* monoclinic zirconium dioxide, Hf on the Zr site paired with N on the O site, charge -1, on the O site with 4 Zr at 2.15 to 2.27 Å, atom: O with 2 Zr at 2.05 to 2.14 Å and 1 Hf at 2.11 Å, 2.1 Å from the defect: PBEsol ΔSCF on r2SCAN geometries (remark: such values missed their lab check) O 1s binding energy shift with respect to the corresponding site in the pristine bulk -0.28 eV, O 1s core-level shift with respect to the site-averaged pristine bulk value -0.51 eV
* amorphous indium-zinc oxide (2:1 In:Zn), O atom (of a hydroxyl; neighbours Zn at 1.90 Å (which has 4 O), Zn at 2.18 Å (5 O), Zn at 2.30 Å (5 O); H at 0.972 Å; 0.97 Å from the defect) at interstitial H (charge -1; as a hydroxyl; nearest metals Zn at 2.4 Å, Zn at 2.7 Å, Zn at 2.7 Å, In at 2.8 Å and In at 2.9 Å): LAK ΔSCF on r2SCAN geometries (remark: a learned potential made the glass; it may ionize in a larger cell; metals trap two of the electrons, and in HSE06 such forms are almost never as stable as charge +1; includes a lasting rearrangement of the glass; without the cell's charged background, about 0.2 eV higher per unit of positive charge) O 1s core-level binding energy shift relative to the O average in the defect-free film 1.15 eV
* amorphous ZrO2 on amorphous Al2O3, O atom (bonded to 1 Al at 1.86 Å and 2 Zr at 2.09 to 2.14 Å; 0.3 Å from the defect's centre; 0.1 Å into the amorphous ZrO2 from the interface) at an O vacancy (charge +2; 0.1 Å into the amorphous Al2O3 from the interface) in a stack: r2SCAN ΔSCF on HSE06 geometries (remark: atoms' shifts narrowly missed their lab check; one small model of the interface; includes a wider rearrangement of the stack; atoms move off their sites; the defect has rebonded away from its first site) O 1s chemical shift from the average binding energy in the bulk-like region of the amorphous ZrO2 in the absence of the defect 0.98 eV
* amorphous Al2O3 film on amorphous In3GaZn2O8, O atom (bonded to 1 S at 1.61 Å, 1 Al at 1.93 Å and 1 In at 2.35 Å; bonded to the added S; 1.8 Å into the amorphous In3GaZn2O8 from the interface) at an O vacancy with added S (charge +6; 1.1 Å into the amorphous In3GaZn2O8 from the interface) in a stack: r2SCAN ΔSCF on HSE06 geometries (remark: atoms' shifts narrowly missed their lab check; one small model of the interface; includes a wider rearrangement of the stack; an unsure alignment; atoms move off their sites; the passivant doesn't stay bonded at the defect) O 1s chemical shift relative to the same atom in the absence of the defect 4.80 eV
* HfSiO4 on Si(001), O atom (bonded to 1 Si at 1.67 Å and 2 Hf at 2.11 to 2.30 Å; 5.2 Å from the defect's centre; 3.2 Å into the amorphous HfSiO4 from the interface) at an O vacancy (charge +2; 2.8 Å into the amorphous HfSiO4 from the interface) in a stack: r2SCAN ΔSCF on HSE06 geometries (remark: atoms' shifts narrowly missed their lab check; one small model of the interface; a final state kept from drawing electrons into an empty level) O 1s chemical shift relative to the same atom in the absence of the defect 1.66 eV
* amorphous 2:1:2 indium-gallium-zinc oxide, O atom (of a hydroxyl; neighbours Zn at 2.03 Å (which has 4 O), In at 2.08 Å (5 O); H at 0.973 Å; 0.97 Å from the defect) at an O vacancy holding two H (charge +2; as one H on metal and a hydroxyl; the missing O was bonded to 2 In and 1 Zn; nearest metals In at 1.8 Å, Zn at 2.5 Å, Zn at 2.7 Å, In at 2.8 Å and Zn at 3.2 Å): HSE06 ΔSCF on r2SCAN geometries (remark: a learned potential made the glass; the structure isn't a minimum in HSE06; includes a lasting rearrangement of the glass; without the cell's charged background, about 0.2 eV higher per unit of positive charge) O 1s core-level binding energy shift relative to the O average in the defect-free film 1.44 eV
* bare diamond(100), with symmetric dimers (2×1), O atom (in OH; bonded to H, and to C of the surface) of reacted H2O (split into OH (on C) and H (on C)), coverage 0.99 per nm²: HSE06 ΔSCF on r2SCAN+rVV10 geometries (remark: not checked against measurements; other products may be lower) O 1s binding energy shift relative to O bonded to 2 H in gas-phase H2O -1.79 eV
* hydroxylated (111)-oriented slab of bixbyite Y2O3 with 3.1 bridged OH groups per nm², O atom (in C2H5O; bonded to C, and to Y of the surface; accepting 2 H bonds from O) of reacted EtOH (split into C2H5O (on Y) and H (on O)), coverage 0.52 per nm²: HSE06 ΔSCF on r2SCAN+rVV10 geometries (remark: not checked against measurements; other products may be lower) O 1s core-electron binding-energy shift with respect to O bonded to H and C in gaseous C2H5OH -4.74 eV
* a-Al2O3 between two W(110) contacts (6.2 extra O/nm²), O atom (bonded to 3 Al at 1.73 to 1.82 Å; 2.8 Å from the defect's centre; 3.3 Å into the amorphous Al2O3 from the electrode's outer plane) at N on O's site (1.2 Å outside the electrode's outer plane) in a stack: r2SCAN ΔSCF (remark: atoms' shifts narrowly missed their lab check; one small model of the interface; the stack has a lower, rebuilt form) O 1s chemical shift relative to the same atom in the absence of the defect -0.20 eV
* amorphous indium-gallium oxide (1:2 In:Ga), O atom (of those within 4 Å) whose 1s level changes most at an O vacancy holding one H (charge +1): r2SCAN ΔSCF (remark: not checked against measurements; a learned potential made the glass; without the cell's charged background, about 0.2 eV higher per unit of positive charge; some sites aren't minima in HSE06; some sites include a lasting rearrangement of the glass) chemical shift of the O 1s binding energy with respect to its average in the defect-free film, averaged over the 11 O atoms bound to 1 In and 2 Ga 0.23 eV
* amorphous SiO2 film on amorphous InGaZnO4, O atom (bonded to 2 Si at 1.63 to 1.66 Å with an angle of 131°; 1.5 Å from the defect's centre; 5.4 Å into the amorphous SiO2 from the interface) at interstitial H (charge +1; 4.1 Å into the amorphous SiO2 from the interface) in a stack: PBEsol ΔSCF on HSE06 geometries (remark: atoms' shifts narrowly missed their lab check; one small model of the interface) O 1s chemical shift relative to the same atom in the absence of the defect 1.55 eV, initial-state O 1s binding energy shift relative to the same atom in the defect-free structure 1.72 eV, final-state component of the O 1s CLS vs. the same atom in the defect-free cell -0.17 eV
* amorphous Al2O3 on amorphous SiO2, O atom (bonded to 3 Al at 1.76 to 1.82 Å; 2.6 Å from the defect's centre; 2.9 Å into the amorphous Al2O3 from the interface) at an O vacancy (charge 0; 5.2 Å into the amorphous Al2O3 from the interface) in a stack: PBEsol ΔSCF on HSE06 geometries (remark: atoms' shifts narrowly missed their lab check; one small model of the interface) O 1s chemical shift relative to the same atom in the absence of the defect 0.04 eV, initial-state O 1s binding energy shift relative to the same atom in the defect-free structure 0.28 eV, final-state component of the O 1s CLS vs. the same atom in the defect-free cell -0.24 eV
* SiO2 on Si0.75Ge0.25(001) strained to Si, O atom (bonded to 2 Si at 1.65 Å with an angle of 125°; 2.5 Å from the defect's centre; 1.4 Å into the Si0.75Ge0.25 from the interface) at interstitial H (charge 0; spin moment 1 μB; 0.6 Å into the amorphous SiO2 from the interface) in a stack: PBEsol ΔSCF on HSE06 geometries (remark: atoms' shifts narrowly missed their lab check; one small model of the interface; the alloy is an ordered stand-in; the mean of any spin-split line; includes a wider rearrangement of the stack; includes this model's interface dipole) O 1s chemical shift from the average binding energy in the bulk-like region of the amorphous SiO2 in the absence of the defect -1.29 eV
* amorphous gallium-zinc oxide (1:2 Ga:Zn), O atom (neighbours Zn at 1.95 Å (which has 4 O), Zn at 1.98 Å (4 O), Zn at 2.01 Å (4 O), Zn at 2.02 Å (3 O); 3.26 Å from the defect) at an O vacancy (charge 0; the missing O was bonded to 4 Zn; nearest metals Zn at 1.5 Å, Zn at 1.6 Å, Zn at 1.9 Å, Zn at 2.2 Å and Zn at 3.1 Å): LAK ΔSCF on r2SCAN geometries (remark: not checked against measurements; a learned potential made the glass) O 1s core-level binding energy shift relative to the O average in the defect-free film -0.30 eV
* SiO2/Si(110) interface, O atom (bonded to 2 Si at 1.61 to 1.64 Å with an angle of 149°; 2.4 Å from the defect's centre; 0.4 Å into the amorphous SiO2 from the interface) at interstitial H (charge +1; 0.6 Å into the Si from the interface) in a stack: HSE06 ΔSCF (remark: atoms' shifts narrowly missed their lab check; one small model of the interface) O 1s chemical shift from the average binding energy in the bulk-like region of the amorphous SiO2 in the absence of the defect -0.13 eV
* amorphous indium-gallium oxide (1:5 In:Ga), O atom (neighbours Ga at 1.83 Å (which has 4 O), Ga at 1.84 Å (5 O), Ga at 2.02 Å (5 O)), defect-free, quenched sample 4: HSE06 ΔSCF on r2SCAN geometries (remark: not checked against measurements; a learned potential made the glass) O 1s core-level binding energy shift relative to the O average in the defect-free film -0.01 eV
* a-Al2O3 on bixbyite-type In2O3(001), O atom (bonded to 1 W at 1.76 Å and 1 In at 2.25 Å with an angle of 146°; bonded to the added W; 0.6 Å into the bixbyite In2O3 from the interface) at W on In's site with added H (charge +4; at the interface) in a stack: r2SCAN ΔSCF on HSE06 geometries (remark: atoms' shifts narrowly missed their lab check; one small model of the interface; includes a wider rearrangement of the stack; a final state kept from drawing electrons into an empty level) O 1s chemical shift relative to the same atom in the absence of the defect 2.48 eV
* amorphous gallium-zinc oxide (1:1 Ga:Zn), O atom (neighbours Ga at 1.81 Å (which has 4 O), Zn at 1.98 Å (4 O), Zn at 2.01 Å (4 O); 3.98 Å from the defect) at interstitial H (charge -1; as H on metal; nearest metals Zn at 1.6 Å, Zn at 2.0 Å, Zn at 3.2 Å, Ga at 3.2 Å and Zn at 3.5 Å): HSE06 ΔSCF on r2SCAN geometries (remark: not checked against measurements; a learned potential made the glass; usually not the lowest form at this charge; without the cell's charged background, about 0.2 eV higher per unit of positive charge) O 1s core-level binding energy shift relative to the O average in the defect-free film -0.59 eV
* monoclinic HfO2 in P21/c, Sr on Hf's site next to Ti on Hf's site, charge -2, atom: O with 1 Ti at 1.77 Å, 1 Hf at 2.12 Å and 1 Sr at 2.36 Å, 1.8 Å from the defect: HSE06 ΔSCF on r2SCAN geometries (remark: such values missed their lab check) O 1s binding energy shift with respect to the corresponding site in the pristine bulk -0.50 eV, O 1s core-level shift with respect to the site-averaged pristine bulk value -0.76 eV
* rhombohedral LAO, Ca on the La site paired with F on the O site, charge 0, atom: O with 2 Al at 1.88 to 1.89 Å, 1 Ca at 2.52 Å and 3 La at 2.56 to 2.78 Å, 2.5 Å from the defect: HSE06 ΔSCF on r2SCAN geometries (remark: such values missed their lab check) O 1s binding energy shift with respect to the pristine bulk -0.08 eV
* HfO2/SiO2 on Si0.75Ge0.25(001) strained to Si, O atom (bonded to 2 Si at 1.66 Å with an angle of 165°; 3.2 Å from the defect's centre; 2.8 Å into the amorphous SiO2 from the SiO2/HfO2 interface nearest the channel's lower face) at a Si dangling bond (backed by two Ge and one Si) with added F (charge 0; at the Si0.75Ge0.25/SiO2 interface at the channel's lower face) in a stack: PBEsol ΔSCF on HSE06 geometries (remark: atoms' shifts narrowly missed their lab check; one small model of the interface; the alloy is an ordered stand-in) O 1s core-electron binding energy (CEBE) minus its mean inside the amorphous SiO2 on the channel's top face without the defect 0.42 eV, initial-state effect on the O 1s core-level shift relative to the mean O 1s line of pristine amorphous SiO2 on the channel's upper face 0.58 eV, final-state ΔE_B of O 1s relative to the mean line in amorphous SiO2 on the channel's upper surface without the defect -0.16 eV
* corundum (aluminum oxide), Hf on the Al site paired with La on the Al site, charge +1, atom: O with 3 Al at 1.85 to 2.03 Å and 1 Hf at 2.01 Å, 2.0 Å from the defect: PBEsol ΔSCF on r2SCAN geometries (remark: such values missed their lab check) O 1s binding energy shift with respect to the pristine bulk 0.44 eV
* bare W(110) slab, O atom (bonded to S) of intact adsorbed MeSO3H, coverage 0.88 per nm²: PBEsol ΔSCF on r2SCAN+rVV10 geometries (remark: not checked against measurements; at best metastable, as a reacted form is lower; a charge-transfer final state, so the main line may lie higher) core-level O 1s binding-energy shift (relative to O bonded to S in gaseous MeSO3H, after adding the adsorbate-free surface's work function) -1.03 eV
* clean GaAs(110) surface, O atom (bonded to Ga and As of the surface; accepting an H bond from O) of reacted H2O2 (split into H2O (on Ga) and O (on As and Ga)), coverage 0.74 per nm²: HSE06 ΔSCF on r2SCAN+rVV10 geometries (remark: not checked against measurements; other products may be lower) O 1s XPS chemical shift vs. O bonded to both H and O in the free H2O2 molecule -5.81 eV
* amorphous 2:3:1 indium-gallium-zinc oxide, O atom (neighbours Ga at 1.83 Å (which has 4 O), Zn at 1.95 Å (4 O), Zn at 1.98 Å (4 O); 2.85 Å from the defect) at an O vacancy with one H 3.9 Å away (charge -1; as H on metal; the missing O was bonded to 1 In, 2 Ga and 1 Zn; the metals nearest to the vacant site are Zn at 1.5 Å, Ga at 1.8 Å, Ga at 2.1 Å, Zn at 2.6 Å and In at 3.6 Å): r2SCAN ΔSCF (remark: not checked against measurements; a learned potential made the glass; metals trap two of the electrons, and in HSE06 such forms are almost never as stable as charge +1; without the cell's charged background, about 0.2 eV higher per unit of positive charge) O 1s core-level binding energy shift relative to the O average in the defect-free film -0.41 eV
* bare hexagonal La2O3(0001), O atom (bonded to Ru) of intact adsorbed RuO4, coverage 0.83 per nm²: HSE06 ΔSCF on r2SCAN+rVV10 geometries (remark: its lab check passed, but had no case like this; the substrate's O line converged slowly; a little less sure, as it converged slowly) ΔBE(O 1s) vs. the substrate peak 2.17 eV
* amorphous gallium-zinc oxide (2:1 Ga:Zn), O atom (of a hydroxyl; neighbours Ga at 1.87 Å (which has 4 O), Zn at 2.06 Å (4 O), Ga at 2.32 Å (6 O); H at 0.979 Å; 0.98 Å from the defect) at an O vacancy holding two H (charge +2; as one H on metal and a hydroxyl; the missing O was bonded to 2 Ga and 1 Zn; nearest metals Ga at 1.7 Å, Zn at 2.0 Å, Ga at 2.5 Å, Zn at 2.9 Å and Ga at 3.1 Å): r2SCAN ΔSCF (remark: a learned potential made the glass; includes a lasting rearrangement of the glass; without the cell's charged background, about 0.2 eV higher per unit of positive charge) O 1s core-level binding energy shift relative to the O average in the defect-free film 1.72 eV
* beta-Ga2O3 in C2/m, Li on Ga's site next to a vacancy of O, charge -2, on the O site with 3 Ga at 1.84 to 1.94 Å and the Ga site with 6 O at 1.94 to 2.07 Å, atom: O with 2 Ga at 1.79 to 1.87 Å and 1 Li at 1.96 Å, 2.0 Å from the defect: HSE06 ΔSCF on r2SCAN geometries (remark: such values missed their lab check) O 1s binding energy shift with respect to the corresponding site in the pristine bulk -1.57 eV, O 1s core-level shift with respect to the site-averaged pristine bulk value -1.80 eV
* amorphous HfO2 film on amorphous InGa3Zn2O8, O atom (bonded to 1 H at 0.96 Å, 1 Zn at 1.99 Å, 1 In at 2.17 Å and 1 Hf at 2.36 Å; bonded to the added H; 0.1 Å into the amorphous InGa3Zn2O8 from the interface) at a Ga vacancy with added 2 H (charge +2; spin moment 1 μB; 2.3 Å into the amorphous InGa3Zn2O8 from the interface) in a stack: PBEsol ΔSCF on HSE06 geometries (remark: atoms' shifts narrowly missed their lab check; one small model of the interface; the mean of any spin-split line; includes a wider rearrangement of the stack; an unsure alignment; atoms move off their sites; the passivant doesn't stay bonded at the defect) O 1s chemical shift from the average binding energy in the bulk-like region of the amorphous InGa3Zn2O8 in the absence of the defect 1.48 eV
* amorphous In-Ga-Zn oxide (In:Ga:Zn = 1:1:2), O atom (neighbours Ga at 1.88 Å (which has 5 O), In at 2.04 Å (5 O), In at 2.18 Å (4 O); 3.87 Å from the defect) at an O vacancy with one H 3.1 Å away (charge -1; as H on metal; the missing O was bonded to 1 In, 1 Ga and 2 Zn; the metals nearest to the vacant site are In at 1.7 Å, In at 2.1 Å, Zn at 2.2 Å, Ga at 2.7 Å and Zn at 3.2 Å): r2SCAN ΔSCF (remark: not checked against measurements; a learned potential made the glass; metals trap two of the electrons, and in HSE06 such forms are almost never as stable as charge +1; includes a lasting rearrangement of the glass; without the cell's charged background, about 0.2 eV higher per unit of positive charge) O 1s core-level binding energy shift relative to the O average in the defect-free film -0.46 eV
* amorphous In-Ga-Zn oxide (In:Ga:Zn = 4:1:1), O atom (neighbours In at 2.10 Å (which has 6 O), In at 2.13 Å (6 O), In at 2.18 Å (5 O), In at 2.39 Å (4 O); 3.07 Å from the defect) at an O vacancy (charge 0; the missing O was bonded to 4 In; nearest metals In at 1.9 Å, In at 2.2 Å, In at 2.3 Å, In at 2.7 Å and In at 3.9 Å): LAK ΔSCF on r2SCAN geometries (remark: not checked against measurements; a learned potential made the glass) O 1s core-level binding energy shift relative to the O average in the defect-free film -0.50 eV
* orthorhombic Hf0.5Zr0.5O2 between TiN(111) electrodes with 5.6 more O per nm², O atom (bonded to 2 Ti at 2.02 Å and 2 Zr at 2.08 to 2.80 Å; 2.3 Å from the defect's centre; 1.4 Å outside the electrode's outer plane that the polarization points away from) at interstitial F (2.1 Å into the orthorhombic Hf0.5Zr0.5O2 from the electrode's outer plane that the polarization points away from) in a stack: LAK ΔSCF on r2SCAN geometries (remark: atoms' shifts narrowly missed their lab check; one small model of the interface; the oxide has a head-to-head domain wall) O 1s chemical shift relative to the same atom in the absence of the defect -0.75 eV